Simulation summary

| formula | case | theory | remark | lower bound on the orders of magnitude by which uptake is faster on Cu(111) than on SiO$_{2}$ at 150 °C | upper limit of log10(R_Cu(111)/R_SiO$_{2}$) for uptake at 150 °C |
|---|---|---|---|---|---|
| bare Cu(111) versus amorphous SiO2 with 4.1 OH per nm² | initial uptake of tetrakis(dimethylamido)zirconium after the inhibitor acetic acid (100 Pa; a full layer wherever it stays), precursor at 10 Pa | transition-state theory on rev-vdW-DF2//r2SCAN+rVV10 (no better than guessing on published processes) | this method missed its lab check on sticking probabilities; first steps on ideal surfaces, not a film's selectivity; one patch of a glass that a learned potential made; the limits are for a further step that takes 1 s or no time; the slab has a lower form; this approach missed its lab check on selectivity; uptake on Cu(111) is rough; uptake on SiO2 is rough | -13.3 | -4.7 |